{"formula": "interstitial H near the interface of amorphous Al2O3 on monolayer WSe2", "case": "0.4 Å into the monolayer WSe2 from interface 2, bonded to 1 O at charge +1, bonded to 2 Al at charge -1", "xc": "HISS", "remark": "one site in one model; shallow levels aren't counted; its depth differs with its charge", "equilibrium charge state at E_F = E_VBM of monolayer WSe₂ [e]": 1, "q_stable (E_F = E_CBM of monolayer WSe₂) [e]": -1}